DFT results

* BaMg2Au2 in I4/mmm, No. 139: MN15-L computed E_gap 0.00 eV
* zinc-blende BeSe in F-43m, -1.2% biaxial strain in the (111) plane: hybrid DFT (HSE06) computed E_gap 3.41 eV; vs measured: unstrained BeSe (adamantine, F-43m): band gap = 4.3 eV (300 K)
* SrAl2S4 in I422: DFT-LDA computed E_gap 3.59 eV
* PbAl4Sb4S in R3m, No. 160, using the CdAl4Sb4S cell parameters: hybrid DFT (HSE06) computed E_gap 1.10 eV